Simulation summary

An O atom (bonded to 1 In, 1 Ga and 1 Zn; 2.86 Å from the defect) at interstitial H (charge -1; as a hydroxyl; nearest metals Ga at 2.4 Å, Ga at 2.5 Å, Zn at 2.5 Å, Ga at 2.8 Å and In at 2.8 Å) in a-InGaZnO4 model prepared by cooling at 3 K/ps was studied in HSE06 on r²SCAN geometries (remark: such values missed their lab check; a learned potential made the glass; the structure isn't a minimum in HSE06; metals trap two of the electrons, and in HSE06 such forms are almost never as stable as charge +1; includes a lasting rearrangement of the glass), where its quadrupole coupling C_Q of ¹⁷O equals 5.04 MHz.